Simulation summary

| Formula | Symmetry | System | Functional | Remark | Result |
|---|---|---|---|---|---|
| zinc-blende AlAs | F-43m | vacancy of As next to interstitial H, charge -2, atom: Al with 1 H at 1.84 Å, 2 Al at 2.66 to 2.67 Å and 3 As at 2.67 to 2.92 Å, part of the defect | PBEsol ΔSCF on r²SCAN geometries | such values missed their lab check, which had only other elements; one k-point can split like atoms by about 0.3 eV | Al 2p core-level shift relative to the perfect crystal -1.01 eV |
| 2H-AlN | - | Y–vacancy defect pair (Y_Al–V_Al), charge -3, atom: Al with 4 N at 1.77 to 1.92 Å, 3.2 Å from the defect | r²SCAN ΔSCF | such values missed their lab check, which had only other elements | Al 2p core-level shift relative to the perfect crystal -1.70 eV; Al 2p initial-state CLS vs. defect-free bulk -1.66 eV; final-state relaxation contribution to the Al 2p BE shift from the perfect-lattice value -0.04 eV |